Computed values

At the r²SCAN+SOC level, Mg2Sc2Pd3Pt9 (space group I4/mmm) shows a theoretical band gap of 0.00 eV.
According to DFT-PBEsol, Cs2PdF3I (space group Amm2) has a theoretical band gap of 1.01 eV.
At the DFT-HSE06 level, ordered Mg0.25Cd0.75S0.75Se0.25 (space group Pmmm) ((100)-plane biaxial strain: +0.75%) shows a theoretical band gap of 0.78 eV.
According to DFT-HSE06, Be3CdS4 (space group P-43m) has a theoretical band gap of 4.17 eV.
At the DFT-r2SCAN level, La2PdNiSn2 (space group P-6m2) (remark: doubtful: it relaxed to a cell whose proportions differ from the given one's by over 8%) shows a theoretical band gap of 0.00 eV.
According to DFT (LDA), FeRhO4 (space group I41md) has a theoretical band gap of 0.00 eV.
At the DFT-PBEsol level, SrAg4Zn (space group P-6m2) shows a theoretical band gap of 0.00 eV.
At the DFT-HSE06 level, Ba2ZrO4 (space group I4/mmm) (same cell size and shape as Ba2AlO4) shows a theoretical band gap of 4.72 eV.
At the N12-SX level, AgSnBi (space group I4mm) shows a theoretical band gap of 0.00 eV.
At the CAM-B3LYP level, Hf2ZrGeO8 (space group C2/m) shows a theoretical band gap of 7.23 eV.
According to DFT-PBEsol, Ag6GeSO8 (space group I41/amd) (under +4.5% shear between [100] and [001]) has a theoretical band gap of 0.00 eV.
At the PBEsol+DMFT level, Co3CuTi2 (space group P3m1) (at 4.5 GPa) shows a theoretical band gap of 0.00 eV.
At the DFT-HSE06 level, HfTi2SiO8 (space group Pmmn) (same cell size and shape as HfSn2SiO8) shows a theoretical band gap of 3.07 eV.
According to DFT-HSE06, L10 NiFe (under +1.12% shear between [100] and [001]) has a theoretical band gap of 0.00 eV.
At the PBEsol+DMFT level, BaTi2ZrO6 (space group P4/mmm) shows a theoretical band gap of 0.00 eV.
At the HSE06+D3(BJ) level, C7H3ClN2O2 (space group P-1) (at 1.5 GPa) shows a theoretical band gap of 3.83 eV.
At the DFT-HSE06 level, CoNiAgAl3 (space group I4/mmm) shows a theoretical band gap of 0.00 eV.
At the PBEsol+DMFT level, Co3Ni (space group R-3m) (-1.5% biaxial strain in the (0001) plane) shows a theoretical band gap of 0.00 eV.
At the vdW-DF2 level, ilmenite NiTiO3 (under uniaxial strain of +2% in the [0001] direction, other dimensions fixed) shows a theoretical band gap of 1.08 eV.
At the DFT-HSE06 level, Ti4MoWSe2Te10 (space group Cm) (-3% uniaxial strain along [010], other dimensions held) shows a theoretical band gap of 0.00 eV.
According to DFT-HSE06, Rb2PdSSe (space group Imm2) has a theoretical band gap of 2.08 eV.
At the DFT-HSE06 level, CuCr5Se8 (space group F-43m) ((001)-plane biaxial strain: -1.2%) shows a theoretical band gap of 0.00 eV.
At the DFT (LDA) level, SrTiV2O8 (space group P-3m1) (started as P-3m1) shows a theoretical band gap of 2.26 eV.
According to HSE12s, SrAgIn (space group P-62m) has a theoretical band gap of 0.00 eV.
At the DD-RSH-CAM level, NaBaTiBiO6 (space group F-43m) ((001)-plane biaxial strain: +1%) shows a theoretical band gap of 2.99 eV.
According to BLYP, AuGa (space group P21/m) has a theoretical band gap of 0.00 eV. Experiment gives AuGa (B31) a band gap of 0 eV (a metal, no gap).
According to DFT-r2SCAN, MgZr3C2 (space group P63/mmc) has a theoretical band gap of 0.00 eV.
According to DFT-HSE06, Ti2FePd9 (space group P4/mmm) has a theoretical band gap of 0.00 eV.
At the DFT-PBEsol level, Cs2ZnSi (space group Cmcm) ((001)-plane biaxial strain: -2%) shows a theoretical band gap of 0.54 eV.
At the DFT-r2SCAN level, Zr2Pd7 (space group C2/m) shows a theoretical band gap of 0.00 eV.
At the DFT-HSE06 level, ordered Sr0.5Ca1.5Si0.5Ge0.5 (space group P1) shows a theoretical band gap of 0.82 eV.
According to HSE12+SOC, Mg3LaSc2 (space group P4/mmm) has a theoretical band gap of 0.00 eV.